DFT results

a-SiO₂ functionalized with OH at 4.1 groups/nm², C atom (in a molecule with no bond to the surface; bonded to 3 H and C; C-C 1.50 Å; one of 2 alike) of intact adsorbed (2,4-dimethylpentadienyl)(ethylcyclopentadienyl)ruthenium, coverage 0.69 × 10¹⁴ cm⁻² by PBEsol ΔSCF on r2SCAN+rVV10 geometries (remark: not checked against measurements; one small patch, and a learned potential made the glass; the surface is metastable, as it has a lower form) -> core-level C 1s binding-energy shift (relative to C bonded to 3 H and C in gaseous Ru(EtCp)(dmpd), 1.51 Å from its heavy neighbour) 0.03 eV
gaseous tetrakis(tert-butoxo)zirconium (Zr(OtBu)4), Zr atom (bonded to 4 O), isolated molecule by r2SCAN ΔSCF on r2SCAN+rVV10 geometries (remark: its lab check passed, but lacked some of these elements; its calibration, in a metal, may not carry over; less sure for a transition metal in a compound) -> EB(Zr 3d5/2) (E_vac = 0, calibrated to one experimental line) 186.44 eV
an O vacancy in amorphous In-Zn oxide (In:Zn = 2:1), 168-atom sample no. 7, Fermi level at the conduction band minimum, against ½O2 by HSE06 (remark: a learned potential made the glass; not checked against measurements) -> formation energy of the most favorable site in the +2 charge state 1.41 eV, formation energy of the most favorable site in the 0 charge state 2.25 eV
clean Si(100)-p(2×2) with buckled dimers, SnCl4 adsorbed, 1.18 nm² supercell by transition-state theory on rev-vdW-DF2//r2SCAN+rVV10 (remark: this method missed its lab check on desorption; a lower, reacted state exists) -> Arrhenius Ea for molecular desorption at 250 °C 0.47 eV, base-10 logarithm of the rate constant for desorption of the intact molecule in s⁻¹ at 150 °C 9.9, base-10 logarithm of the rate constant for desorption of the intact molecule in s⁻¹ at 250 °C 11.0, base-10 logarithm of the rate constant for desorption of the intact molecule in s⁻¹ at 350 °C 11.7, base-10 logarithm of the rate constant for desorption of the intact molecule in s⁻¹ at 450 °C 12.2
bare C54-TiSi2(001), MoO2Cl2 adsorbed on a full inhibitor layer of ethanol (bound by EtOH → C2H5O* + H*; 5.1 per nm²), less one molecule per cell,, 1.57 nm² cell by r2SCAN+rVV10 (remark: not checked against measurements; the slab has a lower form) -> molecular adsorption energy, E(surface + molecule) − E(surface) − E(molecule) -1.93 eV
pentatungsten trisilicide (I4/mcm, tetragonal), carbon substituting for silicon, Si (4a) site by r2SCAN (remark: not checked against measurements) -> ΔEf relative to the most stable C site (W-rich limit set by E_f = 0 for a native defect) 0.28 eV, ΔEf relative to the most stable C site (Si-rich limit set by E_f = 0 for a native defect) 1.04 eV, formation energy relative to the most stable C site, at the midpoint of the chemical potential range 0.28 eV
HOCl + Si(OH)(SiH₃)₃ → HCl + Si(OH)(SiH₃)₂(OSiH₃) (in water), in pure water, 1 M undissociated molecules, continuum solvation only by ωB97M-V/C-PCM//B3LYP-D4 (remark: checked against only a few measurements) -> G(products) − G(reactants) at 25 °C -437.5 kJ/mol
bare NiAl(110), surface Ni atom (bonded to 6 Al and 4 Ni, and to Cl of the adsorbate; 0.2 Å below the adsorbate-free surface's top heavy atom; one of 2 alike) beside reacted GeCl4 (split into Cl3Ge (on Al and Ni) and Cl (on Al and Ni)), coverage 1.08 per nm² by r2SCAN+rVV10 (remark: other products may be lower) -> Ni-Al bond length (min) 2.38 angstrom, distance from Ni to its farthest bonded Al neighbor 2.60 angstrom, shortest Ni-Ni bond distance 2.75 angstrom, upper end of the Ni–Ni bond-length range 2.88 angstrom, Ni(surface)-Cl(adsorbate) bond distance 2.49 angstrom
SiO2 on Si0.75Ge0.25(001) strained to Si, Si atom (bonded to 3 O at 1.63 to 1.64 Å and 1 Si at 2.27 Å; 1.1 Å from the defect's centre; 0.3 Å into the Si0.75Ge0.25 from the interface) at a regular Si-Si bond (charge 0; 1.4 Å into the Si0.75Ge0.25 from the interface) in a stack by HSE06 ΔSCF (remark: atoms' shifts narrowly missed their lab check; one small model of the interface; the alloy is an ordered stand-in; atoms move off their sites; the frozen core made Si's shifts 12% too large in test molecules) -> Si 2p binding energy shift referenced to the average in the interior of defect-free Si₀.₇₅Ge₀.₂₅ 2.61 eV
product complex of the gas-phase reaction Al(CH3CH(CH3)O)(CH3)2 + HOSiH2OSiH2OH → Al(OSiH2OSiH2OH)(CH3)2 + CH3CH(CH3)OH, singlet; path: proton relay through the neighboring OH; second reactant: a molecular model of a pair of neighbouring silanols; surface modeled: silica by PBE0-D3(BJ)//ωB97X-D3(BJ) (remark: not checked against measurements) -> relative enthalpy at 298 K (vs. separated reactants) -159.8 kJ/mol
InGaZnO₄ (amorphous), O atom (bonded to 1 In and 2 Ga; 2.61 Å from the defect) at an O vacancy holding one H (charge +1; as H on metal; the missing O was bonded to 2 In, 1 Ga and 1 Zn; nearest metals In at 2.0 Å, Zn at 2.1 Å, Ga at 2.2 Å, In at 2.8 Å and Zn at 3.2 Å) by r2SCAN (remark: not checked against measurements; a learned potential made the glass; without the cell's charged background, about 0.2 eV higher per unit of positive charge; with the core hole its sign may differ) -> ΔEB(O 1s, initial state) with respect to the pristine-film O average -0.14 eV, O 1s binding energy shift in the initial-state approximation, relative to the same atom without the defect 0.41 eV
gas-phase DEA reaction SnOCl + e⁻ → SnO + Cl⁻ by PBE0-D3(BJ)//ωB97X-D3(BJ) (remark: not checked against measurements) -> thermodynamic threshold energy at 0 K -1.42 eV
amorphous ternary oxide containing indium and gallium in a mole ratio of 2 to 1, In atom (bonded to 5 O; 3.14 Å from the defect) at an O vacancy holding one H (charge +1; as H on metal; the missing O was bonded to 2 In and 1 Ga; nearest metals In at 1.9 Å, In at 2.1 Å, Ga at 2.6 Å, Ga at 3.1 Å and Ga at 3.3 Å) by r2SCAN (remark: not checked against measurements; a learned potential made the glass; without the cell's charged background, about 0.2 eV higher per unit of positive charge; with the core hole its sign may differ) -> ΔEB(In 1s, initial state) with respect to the pristine-film In average -0.30 eV, In 1s binding energy shift in the initial-state approximation, relative to the same atom without the defect -0.04 eV
MoOCl adsorbed on the Si-terminated (101̄1) surface of hexagonal MoSi₂ by rev-vdW-DF2 (remark: this method missed its lab check on binding energies) -> adsorption Gibbs free energy ΔG_ads(T, p) at T = 200 °C and p = 10 Pa, harmonic approximation -3.92 eV, adsorption Gibbs free energy ΔG_ads(T, p) at T = 300 °C and p = 10 Pa, harmonic approximation -3.62 eV, adsorption Gibbs free energy ΔG_ads(T, p) at T = 400 °C and p = 10 Pa, harmonic approximation -3.31 eV
on Ru(101̄5), the step Ru(CH₂C(CH)CH₂)(a) → Ru(a) + CH₂C(CH)CH₂(a) by r2SCAN+rVV10//rev-vdW-DF2 (remark: this method puts whole depositions too far uphill) -> ΔE_rxn (species adsorbed separately) -0.20 eV
fluorinated β-Ga2O3(010), with 11.6 F per nm², reaction Ga* + 3 F* + SiCl4(g) → Ga vacancy + GaF2Cl(g) + SiFCl3(g) at a top Ga atom (originally bonded to 3 F and 2 O), 1.37 nm² cell by RPBE//r2SCAN+rVV10 (remark: r2SCAN+rVV10 missed its lab check on which materials etch; the surface is metastable, as it has a lower form) -> energy change of the overall reaction per etched atom 1.35 eV